180-degree domain wall lying in (010) in ferroelectric Pca21 ZrO₂, with the tetragonal pattern reversed and the polar layers in register, which is locally Pbca, strained across the polar axis by 0% along a and +3% along b | r²SCAN+rVV10 (remark: not checked against measurements) | theoretical energy band gap (of a single domain, on the supercell's k-mesh) 4.31 eV | theoretical energy band gap (with the walls, on the supercell's k-mesh) 4.19 eV | VBM position relative to the single-domain VBM -0.01 eV | conduction band edge relative to a single domain's -0.13 eV
wurtzite AlN with Sc on 25% of the cation sites, stress-free, one quasi-random Al36Sc12N48 cell, uniform polarization reversal through the layered hexagonal structure | HSE06 on r²SCAN+rVV10 geometries | theoretical energy band gap (at the transition state) 3.15 eV
polar orthorhombic ZrO₂ with Ce substituting for 9.38% of the cations, zero stress, one Zr₂₉Ce₃O₆₄ special quasirandom structure (SQS) | DFT-HSE06 (remark: not checked against measurements) | theoretical energy band gap (counting any defect levels) 4.06 eV
Ga-doped wurtzite Al₀.₈₃Sc₀.₁₇N with Ga on 8.33% of cation sites, zero stress, one Al₃₆Sc₈Ga₄N₄₈ special quasirandom structure (SQS) | DFT-HSE06 (remark: this method missed its lab check) | theoretical energy band gap (counting any defect levels) 5.09 eV
polar orthorhombic (Pca21) ZrO2 with La on 6.25% of the cation sites, Ti on 3.12% of the cation sites and compensating vacancies on 1.56% of the O sites, stress-free, one quasi-random Zr29La2TiO63 cell, uniform polarization reversal through the tetragonal structure | HSE06 on r²SCAN+rVV10 geometries | theoretical energy band gap (at the transition state) 4.80 eV
Sc-doped wurtzite GaN with Sc on 8.33% of cation sites, (0001) film, +2% biaxial strain, one Ga₄₄Sc₄N₄₈ SQS | HSE06 on r²SCAN+rVV10 geometries (remark: this method missed its lab check) | theoretical energy band gap (counting any defect levels) 3.12 eV
parallel bilayer of GaSe-type AlS on H-MoTe2 in AbA CaaC stacking, registry given bottom first, anions in caps, strained to a shared lattice constant a | DFT (LDA) (remark: not checked against measurements) | theoretical energy band gap 0.69 eV
yttrium-doped Hf₀.₅Zr₀.₅O₂ in the polar Pca2_1 phase, Y on 6.25% of cation sites with compensating V_O on 1.56% of O sites, -2% biaxially strained (111) film, disorder represented by a single Hf₁₅Zr₁₅Y₂O₆₃ SQS, concerted polarization flip via Pbcm as the oxygens pass between cations from one side of their plane to the other | HSE06 on r²SCAN+rVV10 geometries | theoretical energy band gap (at the transition state) 4.86 eV
wurtzite Al0.75Sc0.25N with La on 16.7% of the cation sites, (0001) film at +1% biaxial strain, one quasi-random Al28Sc12La8N48 cell | HSE06 on r²SCAN+rVV10 geometries (remark: this method missed its lab check) | theoretical energy band gap (counting any defect levels) 3.28 eV
zinc blende Al₀.₇₅Sc₀.₂₅N doped with 4.17% In on the cation sites, zero stress, one Al₃₄Sc₁₂In₂N₄₈ special quasirandom structure (SQS) | DFT-r2SCAN (remark: the same calculation in HSE06 missed its lab check) | theoretical energy band gap (counting any defect levels) 3.40 eV
tetragonal Hf₀.₅Zr₀.₅O₂:La,Ta (P42/nmc, 6.25% La and 6.25% Ta relative to all cations), epitaxial constraint: polar phase (001), biaxial strain -2%, orientation of lowest energy for this phase, 1 SQS, Hf₁₄Zr₁₄La₂Ta₂O₆₄ | DFT-r2SCAN (remark: not checked against measurements; the tetragonal cell is distorted, and is tetragonal only on average) | theoretical energy band gap (counting any defect levels) 4.41 eV
polar orthorhombic (Pca21) Hf0.5Zr0.5O2 with Ti on 9.38% of the cation sites, stress-free, one quasi-random Zr15Hf14Ti3O64 cell, uniform polarization reversal through the tetragonal structure | HSE06 on r²SCAN+rVV10 geometries | theoretical energy band gap (at the transition state) 4.88 eV
oxygen-deficient antipolar Pbca Hf₀.₅Zr₀.₅O₂ with cation fractions of 12.5% Y and 6.25% Ge compensated by vacancies at 3.12% of the oxygen positions, zero stress, one Hf₁₃Zr₁₃Y₄Ge₂O₆₂ special quasirandom structure (SQS) | r²SCAN+rVV10 (remark: not checked against measurements) | theoretical energy band gap (counting any defect levels) 4.16 eV
wurtzite AlN with B on 2.08% of the cation sites, stress-free, one quasi-random Al47BN48 cell | DFT-PBEsol (remark: the same calculation in HSE06 missed its lab check) | theoretical energy band gap (counting any defect levels) 4.12 eV
tetragonal polymorph of HfO₂ (P42/nmc) with titanium replacing 12.5% of the host cations, zero stress, one Hf₂₈Ti₄O₆₄ special quasirandom structure (SQS) | r²SCAN+rVV10 (remark: not checked against measurements; the tetragonal cell is distorted, and is tetragonal only on average) | theoretical energy band gap (counting any defect levels) 3.60 eV
cadmium-doped ZrO₂ in the polar Pca2_1 phase, Cd on 3.12% of cation sites with compensating V_O on 1.56% of O sites, zero stress, one Zr₃₁CdO₆₃ special quasirandom structure (SQS) | DFT-PBEsol (remark: not checked against measurements) | theoretical energy band gap (counting any defect levels) 3.15 eV
5-layer stack of WSe2 in AbA BcB CaC AbA BaB stacking, site letters run upward through the stack, cations lowercase and anions uppercase | rev-vdW-DF2 (remark: not checked against measurements) | theoretical energy band gap 1.03 eV
polar Pca2₁ phase of Hf₀.₅Zr₀.₅O₂ with 12.5 cat.% V and N on 6.25% of anion sites, zero pressure, single Hf₁₄Zr₁₄V₄O₆₀N₄ SQS realization, uniform (no nucleation or domain walls) switching through the tetragonal phase | HSE06 on r²SCAN+rVV10 geometries (remark: the tetragonal structure is distorted) | theoretical energy band gap (at the transition state) 3.39 eV
zinc blende AlN doped with 8.33% Gd on the cation sites, zero stress, one Al₄₄Gd₄N₄₈ special quasirandom structure (SQS) | r²SCAN+rVV10 (remark: the same calculation in HSE06 missed its lab check; 4f levels left out) | theoretical energy band gap (counting any defect levels) 3.49 eV
Sc-doped wurtzite AlN with Sc on 41.7% of cation sites, (0001) thin film, in-plane biaxial strain +1%, one Al₂₈Sc₂₀N₄₈ quasirandom supercell, homogeneous ferroelectric switching along the path through the planar h-BN-like configuration | HSE06 on r²SCAN+rVV10 geometries | theoretical energy band gap (at the transition state) 2.31 eV
Ba-alloyed SrTiO₃ perovskite with 7 Ba on the Sr sublattice per 8 formula units, stress-free R3m structure, one SQS configuration | HSE06 on r²SCAN+rVV10 geometries (remark: not checked against measurements) | theoretical energy band gap 3.81 eV
tetragonal (P42/nmc) Hf0.5Zr0.5O2 with Sc on 12.5% of the cation sites and compensating vacancies on 3.12% of the O sites, clamped to the polar phase's (111) plane at 0% biaxial strain, in its own lowest orientation, one quasi-random Hf14Zr14Sc4O62 cell | DFT (LDA) (remark: not checked against measurements) | theoretical energy band gap (counting any defect levels) 4.00 eV
Y-doped wurtzite Al₀.₆₇Sc₀.₃₃N with Y on 8.33% of cation sites, (0001) film, -1% biaxial strain, one Al₂₈Sc₁₆Y₄N₄₈ SQS | HSE06 on r²SCAN+rVV10 geometries (remark: this method missed its lab check) | theoretical energy band gap (counting any defect levels) 4.37 eV
O-deficient, Ga-doped monoclinic Hf₀.₅Zr₀.₅O₂ (P21/c), 6.25% of cation sites holding Ga and 1.56% of O sites empty for charge neutrality, epitaxial constraint: polar phase (001), biaxial strain 0%, orientation of lowest energy for this phase, 1 SQS, Hf₁₅Zr₁₅Ga₂O₆₃ | r²SCAN+rVV10 (remark: not checked against measurements) | theoretical energy band gap (counting any defect levels) 4.29 eV